First-principles data

Within HSE06, the (010) surface of La2CoPtO6 (P21/c) (11.6 Å film) is found to have a CBM depth below vacuum of 4.27 eV.
The (100) surface of AgLiMoO4 (I-4) (10.1 Å thick layer) was studied in HSE06, where its CBM depth below vacuum equals 3.63 eV.
Within HISS, the (11-20) surface of AlGa2InP4 (P3m1) (7.8 Å thick layer) is found to have a CBM depth below vacuum of 3.56 eV.
The (100) surface of Ga2OSc4 (I4/mmm) (4.2 Å thick layer) was studied in HSE06 (remark: doubtful: this k-mesh is coarse for a metal), where its CBM depth below vacuum equals 2.62 eV.
Within HSE06, the (11-20) surface of AlSbTeZn (R3m) (6.5 Å thick layer) is found to have a CBM depth below vacuum of 4.31 eV.
Within HSE06, the (11-20) surface of AuCuF6 (R-3) (10.6 Å thick layer) (remark: doubtful) is found to have a CBM depth below vacuum of 8.55 eV.
Within mTASK, an atomically thin sheet of Br6Ga2Ra (R3) (number of layers: 2) (remark: doubtful) is found to have a CBM depth below vacuum of 2.45 eV.
The (100) surface of Mg2N2Zn (C2/m) (18.5 Å thick layer) was studied in HSE06, where its CBM depth below vacuum equals 3.27 eV.
The (010) surface of Ba2O5RbTa (Immm) (12.9 Å thick layer) was studied in HSE06, where its CBM depth below vacuum equals 2.55 eV.
The (001) surface of PtS2 (Fd-3m) (10.0 Å film) was studied in HISS+SOC, where its CBM depth below vacuum equals 5.10 eV.
The (110) surface of ordered MgSe0.5Te0.5 (P4/mmm) (8.6 Å thick layer) was studied in PBEsol, where its CBM depth below vacuum equals 4.11 eV.
The (11-20) surface of Al3InP2Sb2 (R3m) (4.2 Å thick layer) was studied in vdW-DF2, where its CBM depth below vacuum equals 3.90 eV.
Within r²SCAN+D4, the (010) surface of CdMgSSe (Cm) (10.4 Å thick layer) is found to have a CBM depth below vacuum of 3.64 eV.
The (010) surface of AgInTe2 (Pna21) (13.6 Å thick layer) was studied in TASK, where its CBM depth below vacuum equals 3.64 eV.
The (010) surface of CuSbSe (Pnma) (6.1 Å film) was studied in TASK, where its CBM depth below vacuum equals 3.94 eV.
The (001) surface of YNiO3 (Pnma) (7.7 Å film) was studied in r²SCAN+rVV10, where its CBM depth below vacuum equals 5.79 eV.
Within optPBE-vdW, a (010) film of MgCdZn3Te5 (about 9 Å thick (on the ordered crystal's own axes)) is found to have a CBM depth below vacuum of 3.66 eV.
An atomically thin sheet of P2PdS6 (C2) (layer count 1) was studied in v2-sregTM, where its CBM depth below vacuum equals 5.36 eV.
A slab model of the (100) surface of F3KMn (approximately 9 Å thick) was studied in r2SCAN (remark: not the ground state), where its CBM depth below vacuum equals 2.21 eV.
Within optB86b-vdW, the (10-10) surface of Sr2CaO3 (P-3m1) (6.1 Å film) is found to have a CBM depth below vacuum of 2.51 eV.
The (100) surface of Al2S3 (C2/m) (22.3 Å thick layer) was studied in HSE12, where its CBM depth below vacuum equals 4.08 eV.
Within r²SCAN+D3(BJ)-ATM, a neutral Te-on-Pt antisite (TePt) in a sheet of Cl2PtTe (32-atom host supercell) is found to have a CBM depth below vacuum of 5.21 eV.
A slab model of the (100) surface of InP (thickness ~14 Å, Sb replacing the outermost P atoms) was studied in r2SCAN, where its CBM depth below vacuum equals 3.83 eV.
Within HISS, the (001) surface of ordered Si0.5Ge0.5 (P4122) (H-capped slab of thickness 12.5 Å) is found to have a CBM depth below vacuum of 3.46 eV.
Within HSE06, the (11-20) surface of Mg2PbS3 (P-3m1) (7.6 Å thick layer) is found to have a CBM depth below vacuum of 2.95 eV.
Within HSE06, the (100) surface of Mg3MnO4 (I4/mmm) (4.3 Å thick layer) (remark: not the ground state) is found to have a CBM depth below vacuum of 1.74 eV.
An atomically thin sheet of GeO6Pd2 was studied in rMGGAC, where its CBM depth below vacuum equals 6.30 eV.
The (11-20) surface of Mg2Zn3S3Te2 (R3m) (8.2 Å film) was studied in r2SCAN, where its CBM depth below vacuum equals 3.13 eV.
The (010) surface of IMgSbSe2 (C2/m) (8.1 Å thick layer) was studied in HSE06, where its CBM depth below vacuum equals 3.84 eV.
Within HSEsol+SOC, the (010) surface of GaInTe3 (P21/c) (8.1 Å thick layer) is found to have a CBM depth below vacuum of 4.13 eV.
Within PBEsol, the (10-10) surface of AsBa2Pd6Si (R-3m) (7.7 Å thick layer) is found to have a CBM depth below vacuum of 3.66 eV.
Within PBEsol, the (0001) surface of F3Y (P-3c1) (3.5 Å thick layer) is found to have a CBM depth below vacuum of 2.06 eV.